formula  symmetry  case  functional  remark  result
the reaction CHNH2* → CNH2* + H* on Al-terminated D023-ZrAl3(110)  -  -  r²SCAN+rVV10//rev-vdW-DF2  the same calculation in rev-vdW-DF2 missed its lab check  activation energy from the adsorbed reactant 0.97 eV
reaction Si2H6* → 2 SiH3* on Co/Si-terminated CoSi(100) precovered with 3.4 CO per nm²  -  slab cell with a surface area of 1.17 nm²  harmonic transition-state theory on r²SCAN+rVV10//rev-vdW-DF2  the same calculation in rev-vdW-DF2 missed its lab check on clean surfaces' barriers; it may split as it lands; the slab's lower magnetic state isn't used  log10 of the forward rate constant in s⁻¹ at 200 °C 6.5; log10 of the forward rate constant in s⁻¹ at 300 °C 7.4; log10 of the forward rate constant in s⁻¹ at 400 °C 8.1
α-aluminium oxide  -  carbon replacing aluminum adjacent to calcium replacing aluminum (C_Al–Ca_Al), charge -1, spin 1/2, about C1 symmetry, nucleus: Al with 6 O at 1.83 to 1.97 Å, 2.7 Å from the atom with the most spin  DD-PBE0 on HSE06 geometries  the isotropic part lacks core polarization  a_iso(²⁷Al) 31.0 MHz; ²⁷Al dipolar hyperfine coupling b (A_∥ = a_iso + 2b) 2.32 MHz
excess bromine atom in a-W2N  -  in one cell, at the highest saddle of the easiest endless path, with nearby atoms W 2.37, W 2.38, W 2.43, N 2.46, N 2.50, W 2.92, W 3.00 Å away, without zero-point energy  PBEsol on rescaled r²SCAN geometries  not checked against measurements; the glass itself settled at a saddle, which makes this unsure; an unconverged hop may be higher; for H in metallic glasses such barriers are mostly above the measured ones; a learned potential made the glass  per-atom permeation barrier relative to gaseous Br2 5.06 eV
clean TiN(100)  -  C atom (bonded to 2 H and 2 F) of intact adsorbed CH2F2, adsorbate coverage of 0.86 per nm²  r²SCAN on r²SCAN+rVV10 geometries  the hole is probably overscreened in this small cell  QTAIM charge of C in the presence of the core hole, including the hole's charge -0.02 e; increase in the adsorbate's Bader electron population with the core hole (an overestimate of the charge transfer) 0.79
monoclinic zirconium oxide  P21/c  vanadium replacing zirconium, total magnetic moment 2 μB for q = -1 and 3 μB for q = -2  DFT (r2SCAN)  the host also self-traps holes; such energies were too low in their lab check  vertical emission energy for radiative capture of a hole by the defect in charge state -2 2.89 eV
gas-phase ligand exchange Ir(Me-amd)(CO)2 + AlH3 → IrH(CO)2 + AlH2(Me-amd)  -  Me-amd: N,N'-dimethylacetamidinate  r²SCAN-D4//ωB97X-D3(BJ)  not checked against measurements  heat of reaction ΔH at 298 K -24.6 kJ mol⁻¹
intermediate of the gas-phase ligand exchange Ru(acac)3 + BH3 → RuH(acac)2 + BH2OC(CH3)(CHC(CH3)(O))  -  doublet, with both the old and the new bonds; acac: acetylacetonate  PBE0-D3(BJ)//ωB97X-D3(BJ)  not checked against measurements  H − H(separated reactants) at 298 K -81.7 kJ mol⁻¹
amorphous In-Ga-Zn oxide (In:Ga:Zn = 1:4:1)  -  Zn atom (bonded to 4 O; 3.25 Å from the defect) at interstitial H (charge -1; as a hydroxyl; nearest metals Ga at 2.4 Å, Ga at 2.5 Å, Ga at 2.6 Å, Ga at 3.0 Å and In at 3.1 Å)  HSE06 on r²SCAN geometries  such values missed their lab check; a learned potential made the glass; metals trap two of the electrons, and in HSE06 such forms are almost never as stable as charge +1  ⁶⁷Zn NMR quadrupolar coupling parameter C_Q -17.8 MHz
MnCl2(s)  R-3m  etch reaction MnCl2(s) + CH3CN(g) → MnCl2(CH3CN)(g)  RPBE//r²SCAN+rVV10  only r2SCAN+rVV10 has a lab check's verdict  overall reaction energy per atom removed 0.26 eV
a single Sn adatom on Au(111)  -  -  transition-state theory on r²SCAN+rVV10  this method missed its lab check on barriers; the prefactor is assumed, and may be tenfold off  rate constant k_ex(25 °C) per path for exchange with a surface atom 1.4 s⁻¹; rate constant k_ex(100 °C) per path for exchange with a surface atom 370 s⁻¹; rate constant k_ex(250 °C) per path for exchange with a surface atom 220000 s⁻¹; rate constant k_ex(400 °C) per path for exchange with a surface atom 7.6e+06 s⁻¹
bare WC(0001), ending in W  -  ordered monolayer of the thiol C18H38S (R-SH → RS* + ½ H2, R = octadecyl), 3.9 × 10¹⁴ molecules/cm², 2 per cell  r²SCAN+rVV10 on rev-vdW-DF2 geometries  not checked against measurements  energy of reaction per attached molecule starting from the unfunctionalised substrate and the gas (negative if downhill) -4.23 eV; WF of the uncoated surface 5.15 eV